Calculated properties

mBEEF predicts that antifluorite dimagnesium silicide ((110) biaxial strain, ε = +1.5%) has an energy relative to the unstrained cell of 4.266 meV/atom and a mean in-plane stress, positive in tension of 2.139 GPa.
HSE06+D3(BJ) gives CdSn₃O₄ (Amm2) (biaxially strained by +2% in the (001) plane, cell otherwise fixed) an energy relative to the unstrained cell of 7.001 meV/atom and a mean in-plane stress, positive in tension of 3.232 GPa.
PET-OMAD-S (machine-learned potential) gives Mg₄ZnO₅ (R3̄m) ((0001) biaxial strain, ε = -0.8%) an energy relative to the unstrained cell of 1.521 meV/atom and a mean in-plane stress, positive in tension of -3.267 GPa.
MS1 gives tungsten dinitride (WN₂) (Fd3̄m) (biaxially strained by +3.6% in the (001) plane, cell otherwise fixed) an energy relative to the unstrained cell of 51.10 meV/atom and a mean in-plane stress, positive in tension of 8.590 GPa.